Computed values

the reaction Ru(EtCp)2* + H* → Ru(EtCp)* + EtCpH* on Ru(0001) (EtCpH: 1-ethylcyclopentadiene) was studied in r²SCAN+rVV10//rev-vdW-DF2 (remark: the same calculation in rev-vdW-DF2 missed its lab check; the path may rise further; only an estimate, as no saddle converged), where its activation barrier from the separately adsorbed reactants equals 1.54 eV. Within rev-vdW-DF2, the reaction CH$_{2}$CH(CH)O* + O* → CH$_{2}$CH(C)O* + OH* on the Mo(111) surface (remark: this method missed its lab check) is found to have an activation barrier from the separately adsorbed reactants of 1.09 eV. the reaction RhHCl2* + H* → RhCl2* + H2* on Rh(111) was studied in RPBE//rev-vdW-DF2 (remark: only an estimate, as no saddle converged), where its activation barrier from the separately adsorbed reactants equals 0.44 eV. Within rev-vdW-DF2, Ir(CH$_{2}$CHCHCH$_{2}$)* + O* -> Ir* + CH$_{2}$CHCH(CH$_{2}$)O* on iridium(111) (remark: this method missed its lab check; the saddle is only one stage's, and another may be higher; a much lower path may exist; DFT didn't follow the whole path) is found to have an activation barrier from the separately adsorbed reactants of 1.93 eV.